Simulation summary

compound, space group, functional, remark, largest atomic magnetic moment [μ_B], saturation magnetization [T], energetic preference for ferromagnetism over the lowest-lying alternative ordering [meV per magnetic atom]
triclinic K₃SrCaY₃Mn₄O₁₆, P-1, r2SCAN meta-GGA, the magnetic order is undecided, 2.40, 0.40, 0.0